Calculated properties

Calculations on a surface Si atom (bonded to Si and 2 Ge, and to As of the adsorbate; 0.7 Å below the adsorbate-free surface's top heavy atom) beside intact adsorbed AsH3 on bare Si0.5Ge0.5(100) in the p(2×2) buckled-dimer reconstruction (coverage 0.82 per nm²) with r²SCAN+rVV10 (remark: one random arrangement of the alloy; at best metastable, as a reacted form is lower) yield a length of the Si–Si bond of 2.35 Å, a smallest bonded Si–Ge distance of 2.41 Å, a largest bond length d(Si–Ge) of 2.51 Å and a Si–As(ads) bond length of 2.42 Å.

With r²SCAN+rVV10, we obtain for a surface Si atom (bonded to 3 Si, and to C of the adsorbate; 0.2 Å above the adsorbate-free surface's top heavy atom) beside reacted GaMe3 (split into C2H6Ga (on Si) and CH3 (on Si)) on bare Si(111) reconstructed 2×2 with adatoms and rest atoms (coverage 0.65 per nm²) (remark: the real surface's full reconstruction is left out; other products may be lower) a length of the Si–Si bond of 2.47 Å and a Si–C(ads) bond length of 1.88 Å.

With r²SCAN+rVV10, we obtain for a surface Si atom (bonded to 2 Si and 4 Ti, and to C of the adsorbate; 0.1 Å below the adsorbate-free surface's top heavy atom) beside intact adsorbed CF on bare C54-TiSi2(001) (coverage 0.64 per nm²) (remark: the thin slab distorts; the surface is metastable, as it has a lower form; at best metastable, as a reacted form is lower) a length of the Si–Si bond of 2.47 Å, a smallest bonded Si–Ti distance of 2.56 Å, a largest bond length d(Si–Ti) of 2.82 Å and a Si–C(ads) bond length of 1.86 Å.